First-principles data

Task: estimate the HSE06 result for LuTi2Ga4 (I4/mmm).
Answer: DOS near EF (about ±0.2 eV) 0.460 states/eV per atom

Task: estimate the PBEsol result for V3Mo3Ni2 (R32).
Answer: theoretical density 8.786 g/cm3, average nearest-neighbor distance ⟨dNN⟩ 2.415 Å, a-axis lattice constant 6.686 Å, unit cell dimension c 8.174 Å, average distance d_avg from V to the 14 nearest atoms 2.740 Å and average distance d_avg from Mo to the 14 nearest atoms 2.751 Å